Simulation summary

Q: What does optB88-vdW+U give for C substituting for N (next to 3 Mo and 3 W) in WMo2CrN4 (space group P-6m2) (1 in 16)?
A: The DOS near EF (about ±0.4 eV) is 0.497 states/eV per atom.

Q: What does DFT (PBEsol) give for Vac(V)⁰ in cubic V₆PdAl (space group No. 200) (32-atom cell)?
A: The DOS near EF (about ±0.4 eV) is 1.257 states/eV per atom.

Task: estimate the OFR2 result for UNCl (space group P4/nmm) (remark: doubtful).
Answer: DOS near EF (about ±0.4 eV) 1.010 states/eV per atom and electron spin polarization in an energy window around EF 98.67 %

Q: What does r²SCAN+SOC give for a neutral Hf interstitial in HfZr6In (space group P4/mmm) (32-atom cell)?
A: The DOS near EF (about ±0.4 eV) is 1.056 states/eV per atom.

Q: What does r2SCAN meta-GGA give for Co(Pt) in cubic Pt₃In₈Ga (space group No. 221) (1 in 6)?
A: The DOS near EF (about ±0.4 eV) is 0.386 states/eV per atom.

Task: estimate the HSE06 hybrid DFT result for monoclinic HfMoSn₂Se₈ (space group No. 12) (remark: not the ground state).
Answer: DOS near EF (about ±0.4 eV) 0.185 states/eV per atom, electron spin polarization in an energy window around EF 27.11 % and maximum local spin moment 1.610 Bohr magnetons

Q: What does MS2 give for Mg2YAu (space group F-43m)?
A: The DOS near EF (about ±0.4 eV) is 0.506 states/eV per atom.

Task: estimate the DFT-LDA result for Seᵢ⁰ in tetragonal CaCu₂Sb₂O₄Se₂ (space group No. 139) (44-atom cell).
Answer: DOS near EF (about ±0.4 eV) 0.279 states/eV per atom

Q: What does DFT (PBEsol) give for V(Te)⁰ (site 1 of 2) in monoclinic Y₄SnPTe₂ (space group No. 10) (32-atom cell)?
A: The DOS near EF (about ±0.4 eV) is 0.422 states/eV per atom.

Task: estimate the MS0 result for Bi(Sb) (4-fold site) in orthorhombic La₂Pd₄AuSb₃ (space group No. 21) (1 in 9).
Answer: DOS near EF (about ±0.4 eV) 0.436 states/eV per atom

Task: estimate the OFR2 result for Pb(In) in rhombohedral AgInSe₂ (space group No. 166) (1 in 7).
Answer: DOS near EF (about ±0.4 eV) 0.363 states/eV per atom

Q: What does DFT (PBEsol) give for tetragonal Ba₂Ta₅O₉ (space group No. 123)?
A: The DOS near EF (about ±0.4 eV) is 0.158 states/eV per atom.

Task: estimate the r2SCAN meta-GGA result for V(Ge)⁰ (site 5 of 7) in monoclinic ordered Ge₃.₅Si₁.₅C₂ (space group No. 8) (42-atom cell).
Answer: DOS near EF (about ±0.4 eV) 0.156 states/eV per atom

Q: What does r²SCAN+SOC give for Bi(Sc)⁰ in tetragonal Sc₂Sn₃Bi (space group No. 141) (24-atom cell)?
A: The DOS near EF (about ±0.4 eV) is 0.462 states/eV per atom.

Q: What does HSE06 hybrid DFT give for V(In)⁰ (site 2 of 3) in tetragonal CoIn₆ (space group No. 123) (28-atom cell)?
A: The DOS near EF (about ±0.4 eV) is 0.468 states/eV per atom.

Q: What does DFT (PBEsol) give for orthorhombic Sc₃Ni₃Li₂ZnAl₃ (space group No. 44)?
A: The DOS near EF (about ±0.4 eV) is 0.603 states/eV per atom, the G_VRH is 54.50 GPa, the isotropic Young's modulus in the Voigt–Reuss–Hill (VRH) scheme is 138.9 GPa, the maximum zone-centre vibrational frequency of the computational cell is 444.3 cm-1, the energy of mixing ΔE_mix (reference states: ScNiZnAl and ScNiLiAl, both in space group F4̄3m) is -8.249 meV atom⁻¹ and the Voigt-Reuss-Hill Poisson ratio ν_VRH is 0.274.

Task: estimate the DFT (PBEsol) result for Bᵢ⁰ in NbO-type MoN (24-atom cell).
Answer: DOS near EF (about ±0.4 eV) 0.443 states/eV per atom

Q: What does HSE06 hybrid DFT give for orthorhombic Pt₄NiAl₅ (space group No. 65)?
A: The DOS near EF (about ±0.4 eV) is 0.283 states/eV per atom.

Task: estimate the HSE06 hybrid DFT result for Pb(Nb) in trigonal NbS (space group No. 164) (1 in 18).
Answer: DOS near EF (about ±0.4 eV) 0.450 states/eV per atom

Task: estimate the r²SCAN+rVV10 result for Ru(Ir) in rhombohedral Sr₂IrNi (space group No. 160) (1 in 7).
Answer: DOS near EF (about ±0.4 eV) 0.918 states/eV per atom, electron spin polarization in an energy window around EF -14.95 %, total spin magnetic moment of the cell 3.186 Bohr magnetons and maximum local spin moment 1.069 Bohr magnetons

Task: estimate the r²SCAN+rVV10 result for VPt2Ni (space group F222).
Answer: DOS near EF (about ±0.4 eV) 0.946 states/eV per atom

Task: estimate the r²SCAN+SOC result for Vac(V)⁰ (site 1 of 4) in trigonal ZrTa₃V₈ (space group No. 156) (36-atom cell).
Answer: DOS near EF (about ±0.4 eV) 1.179 states/eV per atom

Task: estimate the optB88-vdW result for ScAgZn2 (space group Fm-3m).
Answer: DOS near EF (about ±0.4 eV) 0.401 states/eV per atom

Q: What does HSE06 hybrid DFT give for V(S)⁰ (4-fold site) in rhombohedral Zr₅S₈ (space group No. 166) (26-atom cell)?
A: The DOS near EF (about ±0.4 eV) is 0.287 states/eV per atom.

Q: What does HSE06 hybrid DFT give for Ga(Sn) (site 2 of 4) in triclinic Sn₄GeSi₇ (space group No. 1) (1 in 12)?
A: The DOS near EF (about ±0.4 eV) is 0.045 states/eV per atom.

Q: What does r2SCAN meta-GGA give for hexagonal WB₄ (space group No. 194)?
A: The DOS near EF (about ±0.4 eV) is 0.099 states/eV per atom.

Task: estimate the HISS result for Pt(Zn)⁰ in hexagonal PtZn₂Al (space group No. 194) (32-atom cell).
Answer: DOS near EF (about ±0.4 eV) 0.206 states/eV per atom

Q: What does WC give for Ag(Au) in purple gold (AuAl₂) (1 in 8)?
A: The DOS near EF (about ±0.4 eV) is 0.294 states/eV per atom.

Q: What does r2SCAN meta-GGA give for Pb(In) in triclinic Hf₅In₂ (space group No. 2) (1 in 8)?
A: The DOS near EF (about ±0.4 eV) is 0.849 states/eV per atom.

Task: estimate the r2SCAN meta-GGA result for Ag(Pd) (13-fold site) in orthorhombic Pd₃B (space group No. 62) (1 in 24).
Answer: DOS near EF (about ±0.4 eV) 0.351 states/eV per atom

Task: estimate the r2SCAN meta-GGA result for tetragonal TiFe₂Al₅ (space group No. 139).
Answer: DOS near EF (about ±0.4 eV) 0.516 states/eV per atom, electron spin polarization in an energy window around EF -44.98 % and maximum local spin moment 2.452 Bohr magnetons

Q: What does HSE06 hybrid DFT give for a neutral Mo vacancy in W7Mo (space group R-3m) (32-atom cell) (remark: doubtful)?
A: The DOS near EF (about ±0.4 eV) is 0.331 states/eV per atom.